First-principles data

We ran DFT (r2SCAN) on SrGa$_{2}$Br$_{6}$ in #62 and found that its volume is 32.6 Å³/atom.